Simulation summary

* C2N2Se (space group Pbca), on the lattice of C2N2S: N12 directionally averaged hole effective mass (harmonic mean) 1.871 mₑ
* AgCo4Ru3 (space group #8): PBEsol density of electronic states g(E) within roughly 0.2 eV on either side of the Fermi level 1.143 states/eV per atom, spin polarisation near the Fermi level -17.05 %, largest atomic spin magnetic moment 1.634 Bohr magnetons
* Al2NP (space group #160), under 6 GPa: LC-ωPBE (remark: doubtful) computed band gap 5.1 eV
* Cd4S5Zn (space group #119), (001)-plane biaxial strain: -1.6%: HSE06 computed minimum direct energy gap 2.240 eV, median optical excitation energy 7.029 eV
* AsGa2In2Sb3 (space group #166): PET-OMAD-S (machine-learned potential) volume per atom 24 Å^3/atom
* Se3Sn4Te, 2D form: PBEsol (remark: doubtful) conduction-band effective mass 0.09 mₑ
* Ta3NbW2C3 (space group P3m1): PBEsol single-crystal elastic constant C33 520.1 GPa, single-crystal elastic constant C44 138.8 GPa, isotropic Poisson ratio (VRH) 0.269, v_L (polycrystal) 5.803 km s⁻¹, aggregate shear-wave velocity V_S 3.263 km s⁻¹, Debye temperature from elastic constants 457.6 K
* CaHg4O8Sr3 (space group #6): PBEsol conduction-band effective mass 0.34 mₑ
* Hf2S2SeTe (space group #8): HSE06+D3(BJ) (remark: doubtful: it includes the strain energy of another functional's geometry) formation energy per atom -1.5 eV per atom
* Ca2Mg2Se5Sn (space group #107): r2SCAN directionally averaged hole effective mass (harmonic mean) 0.105 mₑ
* As3BrCl14 (space group #87): HSE06 calculated density 2.475 g/cm3, ⟨d_NN⟩ 2.227 Å, unit-cell parameter a 9.189 Å, lattice constant c 12.72 Å, average distance from the As site to its first coordination shell 2.153 Å
* CrS4Zn2 (space group #1): r2SCAN+rVV10 (remark: not the ground state) net spin moment 0.3 μB/atom
* CaLaAuGa (space group F-43m): PBEsol calculated density 7.492 g/cm3, ⟨d_NN⟩ 3.177 Å, unit-cell parameter a 7.338 Å, average Ga-site bond length (8 nearest neighbors) 3.177 Å
* AgAu3Sn (space group #15): HSE06 formation energy per atom -0.1 eV per atom
* ClCoF (space group #11), up-up-down-down antiferromagnetic order: rev-vdW-DF2 ⟨d_NN⟩ 2.122 Å
* HfS4Sn (space group #12), (100)-plane biaxial strain: +3%: HSE06+D3 computed minimum direct energy gap 1.275 eV, E_strained − E_unstrained 18.85 meV/atom, ⟨σ_∥⟩ (tension positive) 4.185 GPa
* HfKO6TiY (space group #216), under 8 GPa: GW (G0W0@HSE06) computed minimum direct energy gap 4.420 eV
* PdNi2 (space group P-3m1): MACE-MPA-0 (machine-learned potential) Voigt–Reuss–Hill shear modulus 78.94 GPa, VRH-averaged elastic modulus E 207.8 GPa, single-crystal elastic constant C11 312.3 GPa, single-crystal elastic constant C12 138.0 GPa, single-crystal elastic constant C13 116.5 GPa, single-crystal elastic constant C33 330.2 GPa
* Al4AuNiSr2 (space group #38), (001)-plane biaxial strain: -1%: PBEsol density of electronic states g(E) within roughly 0.2 eV on either side of the Fermi level 0.475 states/eV per atom, ⟨σ_∥⟩ (tension positive) -1.523 GPa
* Cd3MgSe4 (space group #160): mBJ computed band gap 2.1 eV
* zinc-blende gallium nitride, -2.4% [110] uniaxial strain: PBEsol E_strained − E_unstrained 6.421 meV/atom, uniaxial tensile stress (negative in compression) -6.979 GPa
* MgPbMn2Te4 (space group R3m): PBEsol (remark: not the ground state) largest atomic spin magnetic moment 4.428 Bohr magnetons
* NV6 (space group #162), keeping the Mn6N lattice: OFR2 density of electronic states g(E) within roughly 0.2 eV on either side of the Fermi level 1.201 states/eV per atom
* MnSi2Zr2 (space group #12): PBEsol density of electronic states g(E) within roughly 0.2 eV on either side of the Fermi level 0.788 states/eV per atom, Voigt–Reuss–Hill shear modulus 92.51 GPa, VRH-averaged elastic modulus E 234.2 GPa, isotropic Poisson ratio (VRH) 0.266, v_L (polycrystal) 6.879 km s⁻¹, aggregate shear-wave velocity V_S 3.886 km s⁻¹
* AgAlSe2 (space group P42/m): AM05 Voigt–Reuss–Hill shear modulus 4.23 GPa, VRH-averaged elastic modulus E 11.03 GPa, single-crystal elastic constant C11 14.49 GPa, single-crystal elastic constant C12 3.70 GPa, single-crystal elastic constant C13 3.06 GPa
* Mo7Ti (space group #65): r2SCAN volume per atom 16 Å^3/atom
* PtSn3Sr (space group #107): PBEsol (remark: without LO-TO splitting) top zone-centre optical mode 187 cm^-1
* AgHgNi2Sc4 (space group #166): PET-OMat-S (machine-learned potential) min. optical phonon freq. at Γ (imag. as negative) 44.57 cm^-1
* BCu2Pd6 (space group #225), (001)-plane biaxial strain: +3%: r2SCAN volume per atom 14 Å^3/atom
* Na2ScInCl6 (space group R3), R3 order with 50% unlike pairs: r2SCAN (remark: doubtful: it includes the strain energy of another functional's geometry) formation energy per atom -2.0 eV per atom
* triple perovskite barium nickel niobate, -0.75% [11-20] uniaxial strain: PBEsol volume per atom 13 Å^3/atom
* Zr6CuGa2 (space group P-62m): vdW-DF-cx density of electronic states g(E) within roughly 0.2 eV on either side of the Fermi level 1.172 states/eV per atom